compound	symmetry	system	theory	quadrupole coupling eQVzz/h of ⁶⁹Ga [MHz]	net spin on the atom (in its Voronoi cell) [electrons]
wurtzite GaN	P6_3mc	Ga monovacancy next to a N monovacancy (V_Ga–V_N), charge +1, spin 1/2, about C1 symmetry, nucleus: Ga with 4 N at 1.94 to 1.95 Å, 3.5 Å from the atom with the most spin	PBEsol on HSE06 geometries	-2.44	-0.001